Calculated properties

1. low-density non-crystalline InGaZnO4 (mass density 5.24 g/cm³), O atom (bonded to 2 Ga and 1 Zn; to 2 Ga and 2 Zn without the defect; 3.96 Å from the defect) at interstitial H (charge -1; as H on metal; nearest metals In at 1.8 Å, In at 1.9 Å, Zn at 2.8 Å, Zn at 3.0 Å and Zn at 3.3 Å): r2SCAN (remark: such values missed their lab check; a learned potential made the glass; usually not the lowest form at this charge; includes a lasting rearrangement of the glass) ¹⁷O NMR quadrupolar coupling parameter C_Q 5.48 MHz, asymmetry parameter of the nuclear quadrupole interaction 0.48